DFT results

CH3CH(CH3)NCCH3(ads) → CH3CH(CH3)NCCH2(ads) + H(ads) on NiSi(010) / non-spin-polarized r²SCAN+rVV10//rev-vdW-DF2 (remark: the same calculation in rev-vdW-DF2 missed its lab check; these minima needn't be the lowest) / forward activation energy from the local minimum immediately preceding the transition state 0.919 eV / reverse barrier height measured from the first local minimum past the saddle point 0.343 eV
reaction Al(CH3)I* → Al(CH3)* + I* on η2-CuAl(001) / non-spin-polarized r²SCAN+rVV10//rev-vdW-DF2 (remark: the same calculation in rev-vdW-DF2 missed its lab check; these minima needn't be the lowest) / forward activation energy from the local minimum immediately preceding the transition state 0.261 eV / reverse barrier height measured from the first local minimum past the saddle point -0.019 eV